crystal	case	method	remark	surface stress component parallel to the 5.06 Å lattice vector (positive = tensile) [N/m]	surface stress τ transverse to the 5.06 Å unit-cell edge (τ > 0 tensile) [N/m]	magnitude of the surface shear stress along the 5.06 Å cell edge [N/m]
polar o-phase (Pca21) ZrO$_2$ (100) film with 4 layers of metal ions and vacuum on both sides	polar axis c, bare	r2SCAN+rVV10	not checked against measurements; it may have no barrier to the lower form; only metastable	-0.95	0.10	1.96